Simulation summary

crystal, space group, system, functional, remark, result
Ca₂RuNiGe₂, P4̄m2, "neutral germanium on the ruthenium site, 24-atom supercell, referenced to the pure elements", HSE, doubtful: it includes the strain energy of another functional's geometry, formation energy 0.95 eV
Mg₂Ir₂Al, Immm, "(100) face, d_slab = 3.9 Å", SevenNet-0 (machine-learned potential), -, surface energy 1.41 J/m2
HfZr₂N, Immm, "(100) face, d_slab = 9.9 Å", r²SCAN, -, density of states within about 0.2 eV of the Fermi level 0.776 states/eV per atom
Ir2Si, Fm-3m, -, HSEsol, -, calculated band gap 0.00 eV